{"formula": "Au1 Cu3 N1", "sg": "Pm-3m", "xc": "TM", "density of states within about 0.2 eV of the Fermi energy [states/eV per atom]": 0.441}
{"formula": "FeAu7", "sg": "Fm-3m", "xc": "BEEF-vdW", "remark": "not the ground state", "density of states within about 0.2 eV of the Fermi energy [states/eV per atom]": 0.939, "spin polarization near EF [%]": -66.74, "maximum atom-resolved spin moment [μB]": 3.091}
{"formula": "Ta2WN3", "sg": "Cm", "xc": "PBEsol", "density of states within about 0.2 eV of the Fermi energy [states/eV per atom]": 0.331, "Hill shear modulus [GPa]": 227.9, "VRH-averaged elastic modulus E [GPa]": 568.9, "free-carrier plasma energy averaged over all directions [eV]": 4.414, "product of resistivity and electron mean free path, averaged over directions [10⁻¹⁶ Ω m²]": 12.70, "Poisson's ratio (Hill)": 0.248}
{"formula": "Cr2 Lu1 Si2", "sg": "I4/mmm", "xc": "HSE06", "density of states within about 0.2 eV of the Fermi energy [states/eV per atom]": 0.261, "maximum atom-resolved spin moment [μB]": 3.469}
{"formula": "C4 Mo1 Si2 V1", "sg": "P3m1", "xc": "r2SCAN", "density of states within about 0.2 eV of the Fermi energy [states/eV per atom]": 0.443}
{"formula": "A7 phosphorus", "sg": "R-3m", "xc": "vdW-DF3-opt1", "density of states within about 0.2 eV of the Fermi energy [states/eV per atom]": 0.147}
{"formula": "Sc2 Sn1 Te1", "sg": "R3m", "xc": "revTPSS", "density of states within about 0.2 eV of the Fermi energy [states/eV per atom]": 0.560, "mean carrier speed at the Fermi energy [10⁵ m/s]": 3.111}
{"formula": "Hf1 N4 Ti1 V2", "sg": "P3m1", "xc": "PBEsol", "density of states within about 0.2 eV of the Fermi energy [states/eV per atom]": 0.539, "Hill shear modulus [GPa]": 70.02, "VRH-averaged elastic modulus E [GPa]": 191.5, "elastic stiffness c11 [GPa]": 324.1, "elastic stiffness c12 [GPa]": 276.1, "elastic stiffness c13 [GPa]": 108.4}
{"formula": "C1 Ca1 Ni1", "sg": "P42/mmc", "xc": "WC", "density of states within about 0.2 eV of the Fermi energy [states/eV per atom]": 0.415}
{"formula": "In2 Nb1 Rh4 Ta3", "sg": "Amm2", "case": "under biaxial strain of +1.6% in the (010) plane, other dimensions fixed", "xc": "r2SCAN", "density of states within about 0.2 eV of the Fermi energy [states/eV per atom]": 0.703, "strain energy Es [meV atom⁻¹]": 10.17, "mean biaxial stress (tension positive) [GPa]": 5.753}
{"formula": "Hf1 N3 Sc2", "sg": "P-3m1", "xc": "r2SCAN", "density of states within about 0.2 eV of the Fermi energy [states/eV per atom]": 0.172, "free-carrier plasma energy averaged over all directions [eV]": 5.341, "basal-plane Drude plasma energy ħω_p [eV]": 5.705, "c-axis unscreened plasma energy [eV]": 4.525, "product of resistivity and electron mean free path, averaged over directions [10⁻¹⁶ Ω m²]": 14.97, "ab-plane ρ × λ [10⁻¹⁶ Ω m²]": 13.29}
{"formula": "Au1 Li3 Pt2", "sg": "P4/mmm", "case": "under an applied pressure of 3 GPa", "xc": "r2SCAN", "density of states within about 0.2 eV of the Fermi energy [states/eV per atom]": 0.279}
{"formula": "rhodium aluminide (RhAl)", "sg": "P2/m", "xc": "PBEsol", "density of states within about 0.2 eV of the Fermi energy [states/eV per atom]": 0.593, "free-carrier plasma energy averaged over all directions [eV]": 4.653, "product of resistivity and electron mean free path, averaged over directions [10⁻¹⁶ Ω m²]": 11.42}
{"formula": "Ba2 Co1 Cu2 O2 Se2", "sg": "I4/mmm", "xc": "rVV10", "density of states within about 0.2 eV of the Fermi energy [states/eV per atom]": 0.476, "spin polarization near EF [%]": -55.85, "maximum atom-resolved spin moment [μB]": 1.796}
{"formula": "Fe1 Ni2 Ru1 Y4", "sg": "I4/mmm", "case": "-1.5% (110) biaxial strain", "xc": "r²SCAN+rVV10", "density of states within about 0.2 eV of the Fermi energy [states/eV per atom]": 0.382, "strain energy Es [meV atom⁻¹]": 5.593, "mean biaxial stress (tension positive) [GPa]": -3.243}
{"formula": "As1 F1 La1 Pd1", "sg": "P4/nmm", "xc": "PBEsol", "density of states within about 0.2 eV of the Fermi energy [states/eV per atom]": 0.911, "Hill shear modulus [GPa]": 41.85, "VRH-averaged elastic modulus E [GPa]": 110.9, "elastic stiffness c11 [GPa]": 158.4, "elastic stiffness c12 [GPa]": 70.23, "elastic stiffness c13 [GPa]": 89.17}
{"formula": "C3 Mo1 Si2", "sg": "P3m1", "xc": "PBEsol", "density of states within about 0.2 eV of the Fermi energy [states/eV per atom]": 0.242, "Hill shear modulus [GPa]": 125.3, "VRH-averaged elastic modulus E [GPa]": 317.0, "elastic stiffness c11 [GPa]": 426.7, "elastic stiffness c12 [GPa]": 133.0, "elastic stiffness c13 [GPa]": 107.0}
{"formula": "Ni4 Pd1 Sr1", "sg": "P-6m2", "xc": "r2SCAN", "density of states within about 0.2 eV of the Fermi energy [states/eV per atom]": 0.829, "spin polarization near EF [%]": -68.97, "maximum atom-resolved spin moment [μB]": 0.682}
{"formula": "1T-vanadium ditelluride", "xc": "r²SCAN+D3(BJ)+SOC", "density of states within about 0.2 eV of the Fermi energy [states/eV per atom]": 0.738, "maximum atom-resolved spin moment [μB]": 1.603, "largest absolute orbital contribution to an atom's magnetic moment [μB]": 0.048}
{"formula": "MgPt2In", "sg": "Cmcm", "xc": "WC", "density of states within about 0.2 eV of the Fermi energy [states/eV per atom]": 0.261}
{"formula": "Al1 Ir2 Sr1 Ta1", "sg": "I-4m2", "case": "using the SrHfIr2Al cell parameters", "xc": "r2SCAN", "density of states within about 0.2 eV of the Fermi energy [states/eV per atom]": 0.645, "free-carrier plasma energy averaged over all directions [eV]": 3.239, "basal-plane Drude plasma energy ħω_p [eV]": 3.339, "c-axis unscreened plasma energy [eV]": 3.030, "product of resistivity and electron mean free path, averaged over directions [10⁻¹⁶ Ω m²]": 17.49, "ab-plane ρ × λ [10⁻¹⁶ Ω m²]": 16.48}
{"formula": "Mn1 Ti2 V3", "sg": "R-3m", "xc": "HSE12", "density of states within about 0.2 eV of the Fermi energy [states/eV per atom]": 0.693}
{"formula": "Pd3In", "sg": "Pmm2", "case": "on the lattice of Pd3Ag", "xc": "LDA", "density of states within about 0.2 eV of the Fermi energy [states/eV per atom]": 0.600, "mean carrier speed at the Fermi energy [10⁵ m/s]": 4.466}
{"formula": "Pb1 Te3", "sg": "P4/mmm", "xc": "SCAN", "remark": "doubtful: the k-mesh, or the interpolation on it, may be too coarse", "density of states within about 0.2 eV of the Fermi energy [states/eV per atom]": 0.391, "mean carrier speed at the Fermi energy [10⁵ m/s]": 11.65}
{"formula": "NbCoNiAl", "sg": "F-43m", "case": "-1% uniaxial strain along [111]", "xc": "optB88-vdW", "density of states within about 0.2 eV of the Fermi energy [states/eV per atom]": 0.992, "mean carrier speed at the Fermi energy [10⁵ m/s]": 2.143, "spin polarization near EF [%]": -24.52, "maximum atom-resolved spin moment [μB]": 0.535}
{"formula": "zirconium trialuminide (Al3Zr)", "sg": "P4/mmm", "xc": "r²SCAN-L", "density of states within about 0.2 eV of the Fermi energy [states/eV per atom]": 0.726, "mean carrier speed at the Fermi energy [10⁵ m/s]": 4.309}
{"formula": "C3 Nb1 Ta5", "sg": "P3m1", "xc": "r²SCAN+D3(BJ)-ATM", "density of states within about 0.2 eV of the Fermi energy [states/eV per atom]": 0.237}
{"formula": "V2Ir3Sn", "sg": "P4/mmm", "xc": "r2SCAN", "density of states within about 0.2 eV of the Fermi energy [states/eV per atom]": 0.845}
{"formula": "WAgPtNi", "sg": "I-4m2", "case": "on the lattice of WRhPtNi", "xc": "r2SCAN", "density of states within about 0.2 eV of the Fermi energy [states/eV per atom]": 0.762, "mean carrier speed at the Fermi energy [10⁵ m/s]": 2.855, "maximum atom-resolved spin moment [μB]": 0.000, "free-carrier plasma energy averaged over all directions [eV]": 3.889, "basal-plane Drude plasma energy ħω_p [eV]": 4.458, "c-axis unscreened plasma energy [eV]": 2.372}
{"formula": "CrB-type NbB", "sg": "Cmcm", "xc": "LDA", "density of states within about 0.2 eV of the Fermi energy [states/eV per atom]": 0.243, "mean carrier speed at the Fermi energy [10⁵ m/s]": 5.885}
{"formula": "Y4CuZn2Al", "sg": "R-3m", "xc": "r2SCAN", "density of states within about 0.2 eV of the Fermi energy [states/eV per atom]": 0.722}
{"formula": "In1 Sc2 Zn1", "sg": "P4/mmm", "case": "+4.5% [100]/[001] shear strain", "xc": "PBEsol", "density of states within about 0.2 eV of the Fermi energy [states/eV per atom]": 0.762, "mean carrier speed at the Fermi energy [10⁵ m/s]": 2.765, "strain energy Es [meV atom⁻¹]": 9.329, "shear stress [GPa]": 3.347}